{"formula": "8H-ZnS", "sg": "P63mc", "case": "+1.6% biaxial strain in the (11-20) plane, other dimensions held", "xc": "DFT (PBEsol)", "total (electronic + ionic) dielectric constant": 9.4, "measured": "unstrained ZnS (zincblende, F-43m): static permittivity = 8.1"}
{"formula": "Sc2Ga2AlN5", "sg": "#160", "xc": "DFT (PBEsol)", "total (electronic + ionic) dielectric constant": 41.7}
{"formula": "Na7NbO6", "sg": "R3", "xc": "DFT (r2SCAN)", "total (electronic + ionic) dielectric constant": 12.4}
{"formula": "K2NiF4-type strontium orthotitanate", "case": "sheared by +1.2% between the [110] and [001] axes", "xc": "r2SCAN+D3(BJ)-ATM", "total (electronic + ionic) dielectric constant": 53.3, "measured": "unstrained Sr2TiO4 (I4/mmm): static permittivity = 37 (ceramic, microwave frequency)"}
{"formula": "LiAgGa2Se3Te", "sg": "P1", "case": "on the lattice of LiAgAl2Se3Te", "xc": "DFT (r2SCAN)", "total (electronic + ionic) dielectric constant": 9.5}
{"formula": "SnC", "sg": "P42/mnm", "case": "+1% uniaxial strain along [001]", "xc": "r2SCAN+D3(BJ)-ATM", "remark": "doubtful", "total (electronic + ionic) dielectric constant": 12.5}
{"formula": "ThOsH6", "sg": "#166", "case": "+3% biaxial strain parallel to (10-10)", "xc": "DFT (r2SCAN)", "total (electronic + ionic) dielectric constant": 64.9}
{"formula": "MgZnTe2", "sg": "#115", "case": "biaxially strained by -2.25% in the (001) plane, cell otherwise fixed", "xc": "r2SCAN+D4", "total (electronic + ionic) dielectric constant": 8.4}